When HfTiCSb (space group #164) is calculated with r2SCAN, the 5d-projected electron count per Hf site in the occupied bands is 3.0, the 3d-projected electron count per Ti site in the occupied bands is 2.9, the occupied Ti 3d band centre relative to E_F is -2.38 eV, the 2p-projected electron count per C site in the occupied bands is 3.4, the occupied C 2p band centre relative to E_F is -3.64 eV and the 5s-projected electron count per Sb site in the occupied bands is 1.6.
We ran r2SCAN on TiAuGaAl (space group #47) and found that its 4p-projected electron count per Ga site in the occupied bands is 2.4, its occupied Ga 4p band centre relative to E_F is -3.86 eV, its 3p-projected electron count per Al site in the occupied bands is 2.3 and its occupied Al 3p band centre relative to E_F is -4.16 eV.
We ran r2SCAN on Sr₃Pd₂Au (space group #65) and found that its Re ε_r at 633 nm wavelength is -5.1 and its imaginary dielectric function ε_2(633 nm) is 15.
When MnGaSn (space group #139) is calculated with r2SCAN, the manganese 3d density of states at the Fermi energy per eV per manganese atom is 0.65, the gallium 4s density of states at the Fermi energy per eV per gallium atom is 0.066, the gallium 4p density of states at the Fermi energy per eV per gallium atom is 0.23, the tin 5s density of states at the Fermi energy per eV per tin atom is 0.045 and the tin 5p density of states at the Fermi energy per eV per tin atom is 0.29.
We ran r2SCAN on Li3Ce2USe6 (space group C2/m) and found that its cohesion energy is 4.59 eV atom⁻¹, its mass per unit volume is 5.56 g/cm^3 and its E_form (SOC) is -1.799 eV atom⁻¹.
When AsTe₂ (space group #164) is calculated with r²SCAN+rVV10, the DOS at E_F is 0.58 per eV per atom.
We ran r2SCAN on Ra₂AcOsO₆ (space group #225) and found that its mean Ra Bader volume is 27.3 Å3, its mean Ac Bader volume is 19.9 Å3, its mean Os Bader volume is 10.6 Å3 and its mean O Bader volume is 14.1 Å3.
We ran r2SCAN on FeNi₄Pt₃ (space group #71) and found that its DOS at E_F is 0.82 per eV per atom.
We ran r2SCAN on Ti₄CoBi₂ (space group #140) and found that its mean net atomic charge of Ti from Bader analysis is 1.07 e, its mean net atomic charge of Co from Bader analysis is -1.82 e and its mean net atomic charge of Bi from Bader analysis is -1.23 e.
When ScSbSe₃ (space group #160) is calculated with r²SCAN + SOC, the VB spin splitting is 65 meV, the k-linear spin-splitting coefficient of the valence band is 0.54 eV Å, the spin splitting of the conduction band is 230 meV and the k-linear conduction-band spin-splitting coefficient is 1.9 eV Å.
We ran r²SCAN+U on perovskite TbVO₃ (space group #62) and found that its mean net atomic charge of Tb from Bader analysis is 2.18 e, its mean net atomic charge of V from Bader analysis is 1.92 e and its mean net atomic charge of O from Bader analysis is -1.37 e.
When CaPd₄Zn₂ (space group #69) is calculated with r2SCAN, the bare intraband plasma frequency ħω_p is 4.77 eV, the minimum Drude plasma frequency over polarization directions is 4.01 eV, the lowest plasmon excitation energy is 8.82 eV, the negative of the ratio of the real to the imaginary part of the permittivity at 633 nm is 0.34, the total solar absorptance of an opaque surface is 37 % and the luminous transmittance of a 10 nm thick film is 26 %.